Simulation summary

We ran r2SCAN on ordered Cs₀.₅Rb₀.₅AlS₂ (C2) and found that its static dielectric constant κ is 8.
We ran r2SCAN on monoclinic CaGe₂O₅ (+1% (001) biaxial strain) and found that its static dielectric constant κ is 11. Measurements on unstrained CaGe2O5 (phase not stated) find a static permittivity of 10.9 (ceramic, at 10 GHz).
We ran r²SCAN+D3(BJ)-ATM on Ca₄AsSeSCl (I-4m2) and found that its static dielectric constant κ is 12.
When Bi4O7 (P-1) (+2% biaxial strain in the (001) plane, other dimensions held) is calculated with PBEsol (remark: doubtful), the static dielectric constant κ is 44.
When RbRhS₂ (P-3m1) is calculated with r2SCAN, the static dielectric constant κ is 11.
When LiAcSbH (P3m1) is calculated with PBEsol (remark: doubtful), the static dielectric constant κ is 30.
We ran PBEsol on ordered SrSi₁.₅Ge₀.₅O₅ (P-1) (in the unit cell of Ca₂Si₃GeO₁₀) and found that its static dielectric constant κ is 10.
We ran r2SCAN on coesite (silicon dioxide) and found that its static dielectric constant κ is 5. As measured, SiO2 (amorphous, fused quartz) has a static permittivity of 3.9 (at 1 MHz).
We ran PBEsol on Li₂NaTaS₄ (P-42m) (+4.5% biaxial strain in (001), no Poisson relaxation) and found that its static dielectric constant κ is 4.
We ran r2SCAN on BeZn3Cd2S4Se2 (P1) and found that its static dielectric constant κ is 9.
We ran r2SCAN on KGaGeS₄ (I-4) and found that its static dielectric constant κ is 7.
We ran PBEsol on scheelite-type strontium tungsten oxide (+1.6% uniaxial deformation along [110]) and found that its static dielectric constant κ is 10. Experimentally, unstrained SrWO4 (I41/a) has a static permittivity of 7.9 (ceramic, microwave frequency).